First-principles data

## Au1 Pt1 (space group #123)
optB88-vdW results
remark: doubtful: it includes the strain energy of another functional's geometry
ΔH_mix from the Fm3̄m end members Pt and Au: 74.82 meV/atom